Relaxed structures from a DFT study of S on Al's site at the coherent twin boundary on (111) in Al (Fm-3m)

They can include metastable forms, forms that only their symmetry keeps from distorting, and reference structures, such as a clean host or a free molecule. Many lattices were held, and may come from another functional. Learned potentials proposed many of the starting structures, and made any amorphous part.

A periodic cell with the fault and a point defect at one site (191 Al and 1 S atoms), relaxed in r2SCAN:
192
Lattice="8.4618 -4.8854 0 0 9.7708 0 0 0 36.9409" pbc="T T T"
Al 2.821 1.628 2.249
Al 5.641 -3.257 2.267
Al 8.459 -3.256 2.261
Al 4.231 -0.817 2.261
Al 7.052 -0.814 2.262
Al 5.644 1.629 2.261
Al 1.408 4.073 2.261
Al 4.233 4.073 2.261
Al 7.051 4.071 2.262
Al 0 6.514 2.267
Al 2.821 6.514 2.262
Al 1.41 8.954 2.261
Al 7.058 -4.069 4.574
Al 5.636 -1.624 4.574
Al 8.459 -1.627 4.575
Al 1.412 0.815 4.556
Al 4.229 0.815 4.556
Al 7.045 0.816 4.574
Al 2.821 3.255 4.556
Al 5.644 3.259 4.575
Al 1.412 5.693 4.574
Al 4.229 5.693 4.574
Al 0.005 8.147 4.574
Al 2.821 8.139 4.575
Al 7.036 -2.43 6.871
Al 0.027 0.016 6.887
Al 2.821 -0.01 6.857
Al 5.614 0.016 6.887
Al 8.443 0.008 6.871
Al 1.402 2.448 6.857
Al 4.24 2.448 6.857
Al 7.067 2.455 6.871
Al 2.821 4.854 6.887
Al 5.66 4.893 6.871
Al 1.413 7.308 6.871
Al 4.228 7.308 6.871
Al 5.641 -3.257 9.192
Al 8.446 -3.238 9.192
Al 4.222 -0.838 9.192
Al 7.038 -0.806 9.192
S 2.821 1.628 9.192
Al 5.657 1.648 9.192
Al 1.386 4.075 9.192
Al 4.256 4.075 9.192
Al 7.065 4.079 9.192
Al 0 6.514 9.192
Al 2.821 6.498 9.192
Al 1.419 8.933 9.192
Al 7.036 -2.43 11.513
Al 0.027 0.016 11.497
Al 2.821 -0.01 11.526
Al 5.614 0.016 11.497
Al 8.443 0.008 11.513
Al 1.402 2.448 11.526
Al 4.24 2.448 11.526
Al 7.067 2.455 11.513
Al 2.821 4.854 11.497
Al 5.66 4.893 11.513
Al 1.413 7.308 11.513
Al 4.228 7.308 11.513
Al 7.058 -4.069 13.809
Al 5.636 -1.624 13.809
Al 8.459 -1.627 13.808
Al 1.412 0.815 13.827
Al 4.229 0.815 13.827
Al 7.045 0.816 13.809
Al 2.821 3.255 13.827
Al 5.644 3.259 13.808
Al 1.412 5.693 13.809
Al 4.229 5.693 13.809
Al 0.005 8.147 13.809
Al 2.821 8.139 13.808
Al 5.641 -3.257 16.116
Al 8.459 -3.256 16.123
Al 4.231 -0.817 16.123
Al 7.052 -0.814 16.122
Al 2.821 1.628 16.134
Al 5.644 1.629 16.123
Al 1.408 4.073 16.123
Al 4.233 4.073 16.123
Al 7.051 4.071 16.122
Al 0 6.514 16.116
Al 2.821 6.514 16.122
Al 1.41 8.954 16.123
Al 4.232 -2.443 18.43
Al 7.051 -2.444 18.43
Al 2.821 -0.004 18.428
Al 5.643 -0.001 18.425
Al 1.407 2.445 18.428
Al 4.234 2.445 18.428
Al 7.052 2.442 18.43
Al 0.001 4.886 18.43
Al 2.821 4.888 18.425
Al 5.641 4.886 18.43
Al 8.46 4.884 18.425
Al 1.409 7.328 18.43
Al 5.642 -1.63 20.733
Al 8.46 -1.627 20.733
Al 1.408 0.813 20.731
Al 4.233 0.813 20.731
Al 7.053 0.814 20.733
Al 2.821 3.259 20.731
Al 5.643 3.258 20.733
Al 8.461 3.255 20.733
Al 1.41 5.701 20.733
Al 4.232 5.701 20.733
Al 7.05 5.7 20.733
Al 2.821 8.14 20.733
Al 5.641 -3.257 23.038
Al 1.41 -0.815 23.039
Al 4.231 -0.815 23.039
Al 7.05 -0.814 23.039
Al -0.001 1.629 23.039
Al 2.821 1.628 23.04
Al 5.642 1.629 23.039
Al 1.41 4.072 23.039
Al 4.231 4.072 23.039
Al 7.053 4.072 23.039
Al 0 6.514 23.038
Al 2.821 6.513 23.039
Al 4.231 -2.443 25.339
Al 7.051 -2.442 25.339
Al 2.821 0 25.341
Al 5.642 -0.001 25.34
Al 1.411 2.443 25.341
Al 4.231 2.443 25.341
Al 7.052 2.443 25.339
Al -0.001 4.886 25.339
Al 2.821 4.886 25.34
Al 5.642 4.886 25.339
Al 8.461 4.885 25.34
Al 1.41 7.327 25.339
Al 7.052 -4.071 27.662
Al 2.821 -1.628 27.662
Al 5.641 -1.628 27.662
Al 1.41 0.814 27.662
Al 4.231 0.814 27.662
Al 7.051 0.814 27.662
Al 0 3.257 27.662
Al 2.821 3.257 27.662
Al 5.641 3.257 27.662
Al 1.41 5.699 27.662
Al 4.231 5.699 27.662
Al 0 8.142 27.662
Al 4.231 -2.443 29.985
Al 7.051 -2.442 29.985
Al 2.821 0 29.983
Al 5.642 -0.001 29.984
Al 1.411 2.443 29.983
Al 4.231 2.443 29.983
Al 7.052 2.443 29.985
Al -0.001 4.886 29.985
Al 2.821 4.886 29.984
Al 5.642 4.886 29.985
Al 8.461 4.885 29.984
Al 1.41 7.327 29.985
Al 5.641 -3.257 32.287
Al 1.41 -0.815 32.285
Al 4.231 -0.815 32.285
Al 7.05 -0.814 32.285
Al -0.001 1.629 32.285
Al 2.821 1.628 32.284
Al 5.642 1.629 32.285
Al 1.41 4.072 32.285
Al 4.231 4.072 32.285
Al 7.053 4.072 32.285
Al 0 6.514 32.287
Al 2.821 6.513 32.285
Al 5.642 -1.63 34.591
Al 8.46 -1.627 34.592
Al 1.408 0.813 34.593
Al 4.233 0.813 34.593
Al 7.053 0.814 34.591
Al 2.821 3.259 34.593
Al 5.643 3.258 34.592
Al 8.461 3.255 34.591
Al 1.41 5.701 34.591
Al 4.232 5.701 34.591
Al 7.05 5.7 34.591
Al 2.821 8.14 34.592
Al 4.232 -2.443 36.895
Al 7.051 -2.444 36.895
Al 2.821 -0.004 36.896
Al 5.643 -0.001 36.9
Al 1.407 2.445 36.896
Al 4.234 2.445 36.896
Al 7.052 2.442 36.895
Al 0.001 4.886 36.895
Al 2.821 4.888 36.9
Al 5.641 4.886 36.895
Al 8.46 4.884 36.9
Al 1.409 7.328 36.895

A periodic cell with the fault and a point defect at one site (191 Al and 1 S atoms), relaxed in r2SCAN:
192
Lattice="8.4618 -4.8854 0 0 9.7708 0 0 0 36.9409" pbc="T T T"
Al 5.618 -3.244 2.244
Al 2.844 1.642 2.244
Al 0 6.487 2.244
Al 1.405 -0.811 2.288
Al 4.222 -0.806 2.265
Al 7.049 -0.826 2.265
Al 0 1.622 2.288
Al 5.653 1.632 2.265
Al 1.413 4.06 2.265
Al 4.24 4.079 2.265
Al 7.057 4.074 2.288
Al 2.809 6.517 2.265
Al 6.975 -4.027 4.523
Al 1.487 0.858 4.523
Al 0 8.054 4.523
Al 2.815 -1.625 4.576
Al 5.627 -1.619 4.577
Al 4.246 0.822 4.577
Al 7.051 0.797 4.577
Al 0 3.251 4.576
Al 2.835 3.266 4.577
Al 5.647 3.26 4.576
Al 1.411 5.683 4.577
Al 4.216 5.707 4.577
S 0 0 6.22
Al 4.247 -2.452 6.88
Al 7.056 -2.406 6.889
Al 2.85 -0.022 6.889
Al 5.641 0 6.874
Al 4.215 2.433 6.88
Al 7.017 2.428 6.889
Al 1.406 2.479 6.889
Al 0 4.904 6.88
Al 2.821 4.885 6.874
Al 5.612 4.863 6.889
Al 1.444 7.314 6.889
Al 5.662 -3.269 9.183
Al 1.411 -0.815 9.181
Al 4.246 -0.828 9.206
Al 7.056 -0.794 9.206
Al 0 1.629 9.181
Al 2.8 1.617 9.183
Al 5.622 1.622 9.206
Al 1.406 4.091 9.206
Al 4.216 4.057 9.206
Al 7.051 4.071 9.181
Al 0 6.537 9.183
Al 2.84 6.507 9.206
Al 4.239 -2.447 11.521
Al 7.053 -2.444 11.505
Al 0 0 11.519
Al 2.818 -0.001 11.505
Al 5.641 0 11.528
Al 1.409 2.441 11.505
Al 4.223 2.438 11.521
Al 7.052 2.445 11.505
Al 0 4.895 11.521
Al 2.821 4.885 11.528
Al 5.643 4.885 11.505
Al 1.41 7.33 11.505
Al 7.048 -4.069 13.817
Al 2.821 -1.629 13.815
Al 5.64 -1.628 13.826
Al 1.414 0.816 13.817
Al 4.232 0.815 13.826
Al 7.051 0.813 13.826
Al 0 3.258 13.815
Al 2.821 3.257 13.826
Al 5.641 3.257 13.815
Al 1.41 5.699 13.826
Al 4.23 5.7 13.826
Al 0 8.138 13.817
Al 5.641 -3.257 16.129
Al 1.412 -0.815 16.122
Al 4.231 -0.816 16.129
Al 7.053 -0.814 16.129
Al 0 1.631 16.122
Al 2.821 1.629 16.129
Al 5.64 1.629 16.129
Al 1.409 4.072 16.129
Al 4.231 4.07 16.129
Al 7.05 4.07 16.122
Al 0 6.514 16.129
Al 2.822 6.515 16.129
Al 4.23 -2.442 18.433
Al 7.052 -2.443 18.433
Al 0 0 18.431
Al 2.82 0 18.433
Al 5.641 0 18.433
Al 1.41 2.443 18.433
Al 4.232 2.443 18.433
Al 7.052 2.443 18.433
Al 0 4.884 18.433
Al 2.821 4.885 18.433
Al 5.641 4.885 18.433
Al 1.41 7.328 18.433
Al 7.053 -4.072 20.737
Al 2.821 -1.629 20.737
Al 5.642 -1.629 20.735
Al 1.409 0.813 20.737
Al 4.231 0.814 20.735
Al 7.051 0.815 20.735
Al 0 3.257 20.737
Al 2.82 3.257 20.735
Al 5.641 3.257 20.737
Al 1.41 5.7 20.735
Al 4.231 5.699 20.735
Al 0 8.144 20.737
Al 5.641 -3.257 23.042
Al 1.41 -0.814 23.043
Al 4.231 -0.815 23.042
Al 7.052 -0.813 23.042
Al 0 1.629 23.043
Al 2.821 1.629 23.042
Al 5.64 1.628 23.042
Al 1.41 4.072 23.042
Al 4.23 4.07 23.042
Al 7.051 4.071 23.043
Al 0 6.514 23.042
Al 2.822 6.514 23.042
Al 4.231 -2.443 25.344
Al 7.051 -2.443 25.343
Al 0 0 25.341
Al 2.82 0.001 25.343
Al 5.641 0 25.343
Al 1.411 2.442 25.343
Al 4.231 2.443 25.344
Al 7.052 2.443 25.343
Al 0 4.885 25.344
Al 2.821 4.885 25.343
Al 5.642 4.886 25.343
Al 1.409 7.328 25.343
Al 7.052 -4.071 27.665
Al 2.821 -1.629 27.666
Al 5.641 -1.628 27.665
Al 1.41 0.814 27.665
Al 4.231 0.815 27.665
Al 7.052 0.814 27.665
Al 0 3.258 27.666
Al 2.821 3.257 27.665
Al 5.64 3.257 27.666
Al 1.41 5.699 27.665
Al 4.23 5.7 27.665
Al 0 8.143 27.665
Al 4.23 -2.442 29.987
Al 7.051 -2.443 29.989
Al 0 0 29.988
Al 2.821 0 29.989
Al 5.641 0 29.989
Al 1.411 2.443 29.989
Al 4.231 2.443 29.987
Al 7.052 2.442 29.989
Al 0 4.885 29.987
Al 2.821 4.885 29.989
Al 5.641 4.886 29.989
Al 1.41 7.328 29.989
Al 5.642 -3.257 32.289
Al 1.411 -0.815 32.287
Al 4.232 -0.815 32.288
Al 7.051 -0.813 32.288
Al 0 1.63 32.287
Al 2.82 1.628 32.289
Al 5.64 1.628 32.288
Al 1.41 4.072 32.288
Al 4.23 4.071 32.288
Al 7.05 4.071 32.287
Al 0 6.515 32.289
Al 2.821 6.513 32.288
Al 7.051 -4.071 34.595
Al 2.821 -1.629 34.592
Al 5.642 -1.629 34.595
Al 1.41 0.814 34.595
Al 4.23 0.814 34.595
Al 7.052 0.815 34.595
Al 0 3.258 34.592
Al 2.82 3.256 34.595
Al 5.64 3.256 34.592
Al 1.41 5.701 34.595
Al 4.232 5.699 34.595
Al 0 8.142 34.595
Al 4.224 -2.439 36.892
Al 7.052 -2.441 36.899
Al 0 0 36.919
Al 2.822 -0.001 36.899
Al 5.641 0 36.898
Al 1.41 2.444 36.899
Al 4.238 2.447 36.892
Al 7.05 2.442 36.899
Al 0 4.877 36.892
Al 2.821 4.885 36.898
Al 5.64 4.884 36.899
Al 1.412 7.328 36.899

A periodic cell with the fault and a point defect at one site (191 Al and 1 S atoms), relaxed in r2SCAN:
192
Lattice="8.4618 -4.8854 0 0 9.7708 0 0 0 36.9409" pbc="T T T"
Al 5.63 -3.251 2.247
Al 7.041 -0.808 2.247
Al 5.652 1.635 2.247
Al 4.242 4.078 2.247
Al 0 6.501 2.247
Al 2.821 6.501 2.247
Al 1.41 -0.801 2.27
Al 4.21 -0.802 2.268
Al 0.011 1.622 2.27
Al 2.809 1.622 2.27
Al 1.41 4.048 2.268
Al 7.072 4.083 2.268
Al 7.021 -4.051 4.552
Al 5.627 -1.62 4.561
Al 8.43 -1.612 4.552
Al 4.261 0.834 4.552
Al 7.051 0.814 4.561
Al 2.853 3.273 4.552
Al 5.655 3.265 4.561
Al 1.41 5.683 4.561
Al 4.231 5.7 4.561
Al 0.002 8.106 4.552
Al 2.819 8.106 4.552
S 1.41 0.814 5.246
Al 7.055 -2.445 6.867
Al 2.903 -0.047 6.922
Al 5.658 -0.008 6.863
Al 8.46 0.019 6.863
Al 4.227 2.441 6.867
Al 7.036 2.432 6.863
Al 1.41 2.537 6.922
Al 8.38 4.838 6.922
Al 2.822 4.904 6.863
Al 5.624 4.878 6.863
Al 1.41 7.332 6.867
Al 4.246 7.317 6.863
Al 1.41 -0.809 9.17
Al 4.257 -0.829 9.209
Al 7.063 -0.817 9.192
Al 0.004 1.626 9.17
Al 2.816 1.626 9.17
Al 5.633 1.62 9.192
Al 8.458 1.64 9.192
Al 1.41 4.101 9.209
Al 4.219 4.069 9.192
Al 7.025 4.056 9.209
Al 2.824 6.525 9.192
Al 5.649 6.505 9.192
Al 7.052 -2.443 11.515
Al 0 0 11.505
Al 2.82 0 11.505
Al 5.644 0.001 11.518
Al 8.46 0.002 11.518
Al 1.41 2.442 11.505
Al 4.23 2.442 11.515
Al 7.051 2.44 11.518
Al 2.823 4.887 11.518
Al 5.639 4.886 11.518
Al 1.41 7.329 11.515
Al 4.231 7.325 11.518
Al 2.822 -1.628 13.813
Al 5.643 -1.629 13.815
Al 1.41 0.814 13.818
Al 4.232 0.813 13.813
Al 7.051 0.814 13.822
Al 0.001 3.258 13.813
Al 2.82 3.258 13.813
Al 5.639 3.256 13.815
Al 8.46 3.257 13.813
Al 1.41 5.702 13.815
Al 4.231 5.7 13.822
Al 7.051 5.698 13.813
Al 5.642 -3.258 16.122
Al 1.41 -0.815 16.121
Al 4.231 -0.814 16.121
Al 7.053 -0.815 16.122
Al -0.001 1.629 16.121
Al 2.821 1.629 16.121
Al 5.64 1.628 16.122
Al 1.41 4.071 16.121
Al 4.23 4.071 16.122
Al 7.051 4.071 16.121
Al 0 6.515 16.122
Al 2.821 6.515 16.122
Al 4.231 -2.443 18.425
Al 7.051 -2.443 18.425
Al 0.001 0 18.425
Al 2.82 0 18.425
Al 5.641 0 18.425
Al 1.41 2.442 18.425
Al 4.231 2.443 18.425
Al 7.052 2.442 18.425
Al 0 4.885 18.425
Al 2.821 4.885 18.425
Al 5.641 4.886 18.425
Al 1.41 7.328 18.425
Al 7.052 -4.071 20.729
Al 2.82 -1.628 20.729
Al 5.641 -1.628 20.729
Al 1.41 0.814 20.728
Al 4.23 0.815 20.729
Al 7.051 0.814 20.728
Al 0 3.256 20.729
Al 2.821 3.256 20.729
Al 5.641 3.257 20.729
Al 1.41 5.699 20.729
Al 4.231 5.7 20.728
Al 0.001 8.142 20.729
Al 5.641 -3.257 23.034
Al 1.41 -0.814 23.036
Al 4.23 -0.814 23.034
Al 7.051 -0.814 23.034
Al 0 1.628 23.036
Al 2.82 1.628 23.036
Al 5.641 1.629 23.034
Al 1.41 4.07 23.034
Al 4.231 4.071 23.034
Al 7.052 4.072 23.034
Al 0 6.514 23.034
Al 2.82 6.514 23.034
Al 4.232 -2.443 25.336
Al 7.052 -2.443 25.335
Al 0 0 25.334
Al 2.821 0 25.334
Al 5.642 0 25.336
Al 1.41 2.443 25.334
Al 4.231 2.443 25.335
Al 7.051 2.442 25.336
Al 0 4.886 25.336
Al 2.821 4.886 25.336
Al 5.64 4.885 25.336
Al 1.41 7.328 25.335
Al 7.052 -4.07 27.656
Al 2.819 -1.629 27.656
Al 5.64 -1.628 27.655
Al 1.41 0.814 27.655
Al 4.231 0.815 27.656
Al 7.051 0.814 27.656
Al -0.001 3.256 27.656
Al 2.821 3.256 27.656
Al 5.642 3.257 27.655
Al 1.41 5.699 27.655
Al 4.231 5.7 27.656
Al 0.001 8.142 27.656
Al 4.231 -2.443 29.977
Al 7.05 -2.442 29.979
Al 2.822 -0.001 29.978
Al 5.642 0.001 29.977
Al 1.41 2.444 29.978
Al 4.233 2.444 29.979
Al 7.052 2.442 29.977
Al -0.001 4.885 29.977
Al 2.821 4.885 29.977
Al 5.641 4.886 29.977
Al 8.46 4.885 29.978
Al 1.41 7.326 29.979
Al 8.46 -3.256 32.279
Al 4.233 -0.815 32.281
Al 7.052 -0.813 32.276
Al 2.822 1.629 32.279
Al 5.642 1.628 32.276
Al 8.461 1.629 32.276
Al 1.41 4.074 32.281
Al 4.23 4.072 32.276
Al 7.049 4.07 32.281
Al 2.822 6.514 32.276
Al 5.641 6.513 32.276
Al 1.41 8.955 32.279
Al 7.051 -4.069 34.585
Al 5.643 -1.629 34.585
Al 8.459 -1.629 34.585
Al 1.41 0.814 34.579
Al 4.232 0.817 34.585
Al 7.051 0.814 34.587
Al 2.823 3.256 34.585
Al 5.64 3.256 34.585
Al 1.41 5.701 34.585
Al 4.231 5.7 34.587
Al 0.002 8.14 34.585
Al 2.819 8.14 34.585
Al 4.233 -2.439 36.887
Al 7.058 -2.446 36.903
Al 2.823 -0.001 36.887
Al 5.639 -0.004 36.887
Al 1.41 2.445 36.887
Al 4.225 2.439 36.903
Al 7.049 2.446 36.887
Al 0.004 4.885 36.887
Al 2.816 4.885 36.887
Al 5.643 4.882 36.887
Al 8.46 4.884 36.887
Al 1.41 7.335 36.903

A periodic cell with the fault and a point defect at one site (191 Al and 1 S atoms), relaxed in r2SCAN:
192
Lattice="8.4618 -4.8854 0 0 9.7708 0 0 0 36.9409" pbc="T T T"
Al 5.641 -3.257 2.261
Al 8.45 -3.258 2.261
Al 4.238 -0.824 2.261
Al 7.053 -0.815 2.262
S 2.821 1.628 2.264
Al 5.653 1.627 2.261
Al 1.405 4.082 2.261
Al 4.236 4.082 2.261
Al 7.05 4.07 2.262
Al 0 6.514 2.261
Al 2.821 6.516 2.262
Al 1.403 8.947 2.261
Al 2.821 -1.604 4.556
Al 5.653 -1.632 4.566
Al 1.401 0.809 4.577
Al 4.24 0.809 4.577
Al 7.061 0.806 4.566
Al 0.021 3.245 4.556
Al 5.62 3.245 4.556
Al 2.821 3.267 4.577
Al 8.45 3.253 4.566
Al 1.413 5.712 4.566
Al 4.229 5.712 4.566
Al 7.042 5.692 4.566
Al 4.23 -2.438 6.866
Al 7.056 -2.444 6.866
Al 0 0 6.86
Al 2.821 0.002 6.876
Al 5.641 0 6.86
Al 1.412 2.442 6.876
Al 4.229 2.442 6.876
Al 7.047 2.442 6.866
Al 0.003 4.882 6.866
Al 2.821 4.885 6.86
Al 5.638 4.882 6.866
Al 1.411 7.332 6.866
Al 5.641 -3.257 9.19
Al 8.46 -3.259 9.192
Al 4.233 -0.815 9.192
Al 7.053 -0.815 9.192
Al 2.821 1.628 9.201
Al 5.643 1.627 9.192
Al 1.411 4.074 9.192
Al 4.23 4.074 9.192
Al 7.05 4.07 9.192
Al 0 6.514 9.19
Al 2.821 6.516 9.192
Al 1.408 8.956 9.192
Al 4.232 -2.442 11.515
Al 7.052 -2.444 11.515
Al 2.821 -0.003 11.514
Al 5.643 -0.001 11.513
Al 1.408 2.444 11.514
Al 4.233 2.444 11.514
Al 7.051 2.442 11.515
Al 0.001 4.886 11.515
Al 2.821 4.888 11.513
Al 5.64 4.886 11.515
Al 8.46 4.884 11.513
Al 1.409 7.329 11.515
Al 5.643 -1.63 13.818
Al 8.46 -1.627 13.816
Al 1.409 0.813 13.816
Al 4.233 0.813 13.816
Al 7.054 0.814 13.818
Al 2.821 3.259 13.816
Al 5.643 3.258 13.816
Al 8.46 3.255 13.818
Al 1.409 5.702 13.818
Al 4.232 5.702 13.818
Al 7.049 5.699 13.818
Al 2.821 8.14 13.816
Al 5.641 -3.257 16.122
Al 8.461 -3.257 16.123
Al 4.231 -0.815 16.123
Al 7.051 -0.814 16.123
Al 2.821 1.628 16.123
Al 5.642 1.629 16.123
Al 1.41 4.072 16.123
Al 4.232 4.072 16.123
Al 7.052 4.071 16.123
Al 0 6.514 16.122
Al 2.821 6.513 16.123
Al 1.41 8.956 16.123
Al 4.231 -2.443 18.426
Al 7.051 -2.443 18.426
Al -0.001 0 18.427
Al 2.821 0.001 18.428
Al 5.642 0 18.427
Al 1.411 2.442 18.428
Al 4.23 2.442 18.428
Al 7.052 2.443 18.426
Al 0 4.886 18.426
Al 2.821 4.886 18.427
Al 5.641 4.886 18.426
Al 1.41 7.328 18.426
Al 7.051 -4.071 20.731
Al 2.821 -1.628 20.731
Al 5.641 -1.629 20.731
Al 1.41 0.814 20.731
Al 4.231 0.814 20.731
Al 7.052 0.814 20.731
Al 0 3.257 20.731
Al 2.821 3.257 20.731
Al 5.641 3.257 20.731
Al 1.41 5.7 20.731
Al 4.231 5.7 20.731
Al 0 8.142 20.731
Al 5.641 -3.257 23.038
Al 1.41 -0.815 23.038
Al 4.231 -0.815 23.038
Al 7.052 -0.815 23.038
Al 0 1.629 23.038
Al 2.821 1.628 23.036
Al 5.641 1.629 23.038
Al 1.41 4.071 23.038
Al 4.231 4.071 23.038
Al 7.051 4.071 23.038
Al 0 6.514 23.038
Al 2.821 6.515 23.038
Al 4.232 -2.444 25.341
Al 7.05 -2.443 25.341
Al 2.821 0.001 25.339
Al 5.642 -0.001 25.34
Al 1.411 2.442 25.339
Al 4.23 2.442 25.339
Al 7.053 2.442 25.341
Al 0 4.887 25.341
Al 2.821 4.887 25.34
Al 5.641 4.887 25.341
Al 8.461 4.885 25.34
Al 1.409 7.327 25.341
Al 7.05 -4.07 27.66
Al 5.641 -1.63 27.66
Al 8.461 -1.628 27.662
Al 1.408 0.813 27.663
Al 4.234 0.813 27.663
Al 7.053 0.815 27.66
Al 2.821 3.26 27.663
Al 5.642 3.258 27.662
Al 1.409 5.701 27.66
Al 4.232 5.701 27.66
Al 0 8.141 27.66
Al 2.821 8.141 27.662
Al 4.231 -2.442 29.982
Al 7.052 -2.443 29.982
Al 2.821 -0.002 29.985
Al 5.642 -0.001 29.987
Al 1.408 2.444 29.985
Al 4.233 2.444 29.985
Al 7.051 2.443 29.982
Al 0 4.885 29.982
Al 2.821 4.887 29.987
Al 5.641 4.885 29.982
Al 8.461 4.885 29.987
Al 1.41 7.329 29.982
Al 5.641 -3.257 32.289
Al 8.46 -3.257 32.285
Al 4.232 -0.816 32.285
Al 7.05 -0.813 32.284
Al 2.821 1.628 32.277
Al 5.643 1.629 32.285
Al 1.409 4.072 32.285
Al 4.232 4.072 32.285
Al 7.053 4.072 32.284
Al 0 6.514 32.289
Al 2.821 6.512 32.284
Al 1.41 8.955 32.285
Al 7.055 -4.07 34.596
Al 2.821 -1.628 34.604
Al 5.638 -1.625 34.596
Al 1.412 0.815 34.586
Al 4.229 0.815 34.586
Al 7.048 0.815 34.596
Al 0 3.257 34.604
Al 2.821 3.255 34.586
Al 5.641 3.257 34.604
Al 1.411 5.696 34.596
Al 4.23 5.696 34.596
Al 0.003 8.145 34.596
Al 7.042 -2.436 36.897
Al 0.02 0.012 36.908
Al 2.821 -0.008 36.888
Al 5.621 0.012 36.908
Al 8.451 0.005 36.897
Al 1.403 2.447 36.888
Al 4.238 2.447 36.888
Al 7.061 2.449 36.897
Al 2.821 4.862 36.908
Al 5.652 4.89 36.897
Al 1.412 7.317 36.897
Al 4.23 7.317 36.897
